Simulation summary

We ran r2SCAN+U+rVV10 on cubic cesium sodium vanadium chloride Cs₂NaVCl₆ (space group Fm-3m) (T/K = 300) and found that its median mean free path of heat carriers is 10 nm, its median heat-carrier speed is 1.8 km s⁻¹ and its median heat-carrier lifetime is 5.5 ps. We ran r2SCAN+U on tetragonal FeCuTeO₆ (space group P4₂nm) (remark: without LO-TO splitting) and found that its highest optical phonon frequency at Γ is 739 cm^-1.